Simulation summary

r2SCAN+rVV10 gives Ge₃₇Te₅₀Se₁₃ glass (at.%) (remark: a learned potential made the glass) an ε_∞ of 15.3 and an ε_static of 26.7.

r2SCAN+rVV10 predicts that Ge₂₄Te₂₆Se₅₀ glass (at.%) (remark: a learned potential made the glass; this method failed its lab check; its conductivities tend to be low) has a vibrational thermal conductivity at 100 K in the Allen–Feldman model of 0.115 W/m-K, a vibrational thermal conductivity at 150 K in the Allen–Feldman model of 0.121 W/m-K, a vibrational thermal conductivity at 200 K in the Allen–Feldman model of 0.124 W/m-K, a vibrational thermal conductivity at 250 K in the Allen–Feldman model of 0.125 W/m-K, a vibrational thermal conductivity at 400 K in the Allen–Feldman model of 0.127 W/m-K and a vibrational thermal conductivity at 500 K in the Allen–Feldman model of 0.127 W/m-K.

r2SCAN+rVV10 predicts that Ge₄₇Te₂₂Se₃₁ glass (at.%) (remark: a learned potential made the glass) has a harmonic lattice specific heat C_V at 100 K of 0.212 kJ/(kg K), a harmonic lattice specific heat C_V at 150 K of 0.247 kJ/(kg K), a harmonic lattice specific heat C_V at 200 K of 0.263 kJ/(kg K), a harmonic lattice specific heat C_V at 250 K of 0.271 kJ/(kg K), a harmonic lattice specific heat C_V at 300 K of 0.276 kJ/(kg K) and a harmonic lattice specific heat C_V at 400 K of 0.281 kJ/(kg K).

r2SCAN gives Si₀.₅₃B₀.₂₂Ca₀.₁₈Y₀.₀₇O₁.₀₂N₀.₄₄ glass (remark: a learned potential made the glass) a static k value of 8.884.

r2SCAN+rVV10 gives amorphous Al94Mg6 oxynitride with 50% N (remark: a learned potential made the glass; this method failed its lab check; its conductivities tend to be low) an Allen–Feldman (AF) thermal conductivity at T = 300 K of 1.51 W/m-K and an α(300 K) of 0.645 mm²/s.

r2SCAN+rVV10 predicts that In₂O₃-Ga₂O₃ glass (molar ratio 52:48) (remark: a learned potential made the glass; this method failed its lab check; its conductivities tend to be low) has a vibrational thermal conductivity at 600 K in the Allen–Feldman model of 0.895 W/m-K.

HSE06 predicts that H on O's site in amorphous GeO2 (mean over sites) (remark: this method missed its lab check; a learned potential made the glass; only 1 of 6 sites gave a value) has a vertical defect level above E_v, charge state +1 to 0 of 4.53 eV and a vertical transition level (+1 → 0), depth below the conduction band minimum of 0.78 eV.

r2SCAN+rVV10 predicts that amorphous Ge13Se57S30 (remark: a learned potential made the glass; its conductivities tend to be high) has a minimum thermal conductivity κ_min at 300 K from the Cahill model of 0.25 W/m-K, a high-temperature k_min from the Cahill model of 0.25 W/m-K, a P-wave velocity V_P of 2.10 km/s and a S-wave velocity of 1.12 km/s.